DFT results

crystal  space group  system  theory  remark  result
NbMo3S3Se5  Cm  neutral S vacancy (next to 3 Mo), 24-atom cell, from the pure elements  PET-OMat-S (machine-learned potential)  doubtful: it includes the strain energy of another functional's geometry  E_f 3.2 eV
YAlC  #63  -  PET-OMAD-S (machine-learned potential)  -  compression modulus 99 GPa
Rb2MgMnF6  P4/mmm  -  r2SCAN  not the ground state  ΔE_f -3.3 eV atom⁻¹
GeSb4S7  #164  neutral Ge interstitial (Ge_{i}), periodic cell with 36 atoms  rev-vdW-DF2  -  maximum atomic displacement in the host lattice 1.957 angstrom
CaZrV2O8  #119  -  HSE06  -  calculated band gap 3.9 eV
Cd4SnS3Te2 (11-20)  #160  8.3 Å thick  BEEF-vdW  doubtful: it includes the strain energy of another functional's geometry  surface energy 0.1 J m⁻²
MgSnCoF6 (11-20)  #149  10.6 Å thick  r2SCAN  doubtful: two programs disagree under PBEsol  surface energy 0.4 J m⁻²
GeBiTe3  P21/m  Si substituting for Bi, 25% Si  r2SCAN+rVV10  -  density of states N(E) averaged over approximately E_F ± 0.4 eV 0.457 states/eV per atom
LiNbO3-type MgTiO3  R3c  -  LDA  -  hole effective mass m_h* harmonically averaged over directions 1.870 mₑ
In8Al  I4/mmm  -  PET-MAD-S 1.6 (machine-learned potential)  without LO-TO splitting  maximum zone-center phonon frequency (no LO-TO splitting) 131 1/cm
Fr3TeSe  P3  neutral Te vacancy (site 2 of 2), 30-atom cell, from the pure elements  PBEsol  doubtful  E_f 2.5 eV
Ta4Pt  #87  -  r2SCAN  -  calculated band gap 0.0 eV
TaB2  P-3m1  Al substituting for Ta, 1 in 18  optB88-vdW  -  density of states N(E) averaged over approximately E_F ± 0.4 eV 0.317 states/eV per atom
Co2Pd2Ni5  C2/m  -  HISS  doubtful: the cell isn't fully relaxed  calculated band gap 0.0 eV
La3PSe2  #164  neutral interstitial N (N_{i}), periodic cell with 24 atoms  r2SCAN  -  maximum atomic displacement in the host lattice 0.307 angstrom
Mg3ScNi4  #123  -  r2SCAN+rVV10  -  density of states N(E) averaged over approximately E_F ± 0.2 eV 0.578 states/eV per atom